| Compound | Space group | Case | Functional | Remark | Result |
|---|---|---|---|---|---|
| hexagonal ruthenium (Ru) | #194 | H_i–S_Ru defect pair, supercell: 96 sites, separation: 2.17 Å, shared host neighbors: none, Ru neighbors of H: 3 | PBEsol on rescaled r²SCAN geometries | not checked against measurements | binding energy Eb (positive values indicate an attractive interaction) -0.015 eV |
| orthorhombic nickel monosilicide (NiSi) | #62 | defect pair formed by two off-centre N-on-Ni substitutionals, MnP-type host, 96-site simulation cell, actual pair spacing 3.08 Å vs 3.34 Å between lattice sites, 1 host atom adjacent to both, each N neighboring 3 Si and 1 Ni | r2SCAN | not checked against measurements; may include binding to the vacancy beside N; the interaction reaches far, so further shells and periodic images may matter | binding energy Eb (positive values indicate an attractive interaction) -0.372 eV |
| cubic molybdenum (Mo) | #229 | substitutional-interstitial Ta-N pair (Ta on the Mo site), 108-site cell, d_pair = 3.55 Å, 2 host neighbors in common, CN(N–Mo) = 6 | RPBE on rescaled r²SCAN geometries | not checked against measurements | binding energy Eb (positive values indicate an attractive interaction) 0.036 eV |
| cubic copper (Cu) | #225 | Ag-P complex formed by replacing two Cu atoms with one Ag and one P, 108-site cell, d_pair = 4.38 Å, site-to-site distance 4.37 Å, 2 host neighbors in common | RPBE on rescaled r²SCAN geometries | the same calculation in r2SCAN missed its lab check on indium's pairs in Cu and Ag | binding energy Eb (positive values indicate an attractive interaction) 0.003 eV |
| one Cd atom on substrate-free monolayer 1H-WSe2 with a W-centred vacancy complex that includes all six Se neighbours, three from each face | - | - | RPBE on r²SCAN+rVV10 geometries | the same calculation in r2SCAN+rVV10 missed its lab check; the empty opening is metastable | −ΔE_ads at the most stable site, relative to the free atom 2.57 eV; lowest-energy-site energy with respect to an adatom on the pristine monolayer -2.72 eV |
| one Zr atom on free-standing pristine monolayer InSe | - | - | HSE06+rVV10 on r²SCAN+rVV10 geometries | the same calculation in r2SCAN+rVV10 missed its lab check; a lower state that displaces an atom of the sheet isn't counted | −ΔE_ads at the most stable site, relative to the free atom 3.93 eV |
| one Ca atom on free-standing monolayer 1H-MoS2 with Nb in place of one Mo | - | - | r²SCAN+rVV10 | this method missed its lab check | −ΔE_ads at the most stable site, relative to the free atom 3.62 eV; saddle-point energy for passing through, measured from the free-atom limit 4.29 eV; energy relative to bulk Ca at its deepest site -1.38 eV; energy relative to bulk Ca at the transition state for passing through 6.53 eV; lowest-energy-site energy with respect to an adatom on the pristine monolayer -1.85 eV; energy of the penetration transition state referenced to the adatom on the pristine sheet 6.05 eV |
| cubic iridium (Ir) | #225 | complex of substitutional Cu_Ir with off-centre O_Ir, 2.89 Å pair in a 108-site cell, parent sites 2.72 Å apart, 1 host atom common to both first shells, O–Ir coordination number 3 | r2SCAN | this method missed its lab check on indium's pairs in Cu and Ag; may include binding to the vacancy beside O | binding energy Eb (positive values indicate an attractive interaction) 0.101 eV |